Simulation summary

Within DFT-r2SCAN, an As dopant on a Co site (As_Co) in C15 NbCo2 (Fd-3m) (1 in every 16 substituted) is found to have a ΔE_sub of -1.47 eV.
Within WC, the (1 0 1) facet of YB2C2 (I4/mcm) (8.5-Å-thick slab) is found to have a work function Φ of 3.19 eV.
The (1 0 0) facet of Rh4Ni5 (I4/mmm) (11.6-Å-thick slab) was studied in DFT-r2SCAN, where its surface energy per unit area equals 2.49 J/m^2.
Within DFT-r2SCAN, La2PtAl6Si4 (R-3m) is found to have a lattice parameter a of 4.192 Å and a unit cell dimension c of 53.14 Å.
The (100) surface of CoPtCu2 (I4/mmm) (7.3 Å film) was studied in MS-B86bl, where its net magnetization equals 0.56 μ_B/atom.
A neutral Si vacancy (site 4 of 8) in SnGe5Si8 (Cm) (42-atom cell) was studied in DFT-HSE06, where its calculated widest DOS gap near the Fermi level E_F equals 0.227 eV, its calculated ε(lowest unoccupied) − ε(highest occupied) equals 0.000 eV, its cell spin magnetic moment equals 0.001 μ_B and its maximum local spin moment equals 0.045 μ_B.
Within DFT-r2SCAN, Ta substituting for Co in L10 CoPt (P4/mmm) (1 in 16) is found to have a ΔE_sub of -1.78 eV.
The (1 0 0) facet of Cs4TeHI (I4mm) (5.6-Å-thick slab) was studied in DFT-HSE06, where its calculated smallest direct gap equals 2.497 eV.
Within HSE06+D3, a freestanding sheet of Ge2PtSe2Te2 (C2/m) (3-layer-thick film) is found to have a nearest-neighbor distance averaged over all atoms of 2.507 Å, a thickness d from the bottommost to the topmost atom of 22.92 Å and an average layer spacing d_avg of 8.354 Å.
The (0 1 0) facet of CaLa2HfO6 (P21/c) (11.9-Å-thick slab) was studied in DFT-r2SCAN, where its electron affinity χ equals 1.76 eV.
Within DFT-r2SCAN, a Ni dopant on a Co site (Ni_Co) in CoGa2 (Fddd) (1 in every 12 substituted) is found to have a mean density of states in a window of roughly ±0.4 eV centred on E_F of 0.536 states/eV per atom.
Within HLE16, the (11-20) facet of K3Cl2I (P-3m1) (4.6-Å-thick slab) is found to have a valence band maximum below the vacuum level of 6.55 eV.
Within DFT-r2SCAN, V11Ir (Immm) is found to have a mean density of states in a window of roughly ±0.4 eV centred on E_F of 1.202 states/eV per atom.
Within rVV10, a Bi dopant on a Te site (Bi_Te) in VPt2Se4Te2 (C2/m) (1 in every 6 substituted) (remark: doubtful: this method may have relaxed the cell to another structure than the given one) is found to have a mean density of states in a window of roughly ±0.4 eV centred on E_F of 0.489 states/eV per atom, a DOS spin polarization near E_F of 32.65 % and a cell spin magnetic moment of 3.167 μ_B.
Ta3TiC2Sn2 (P3m1) was studied in DFT-r2SCAN, where its formation energy equals -0.52 eV per atom.
Rb2NaIrBr6 (P-3m1) was studied in r2SCAN+SOC, where its electron effective mass m* equals 1.05 m0.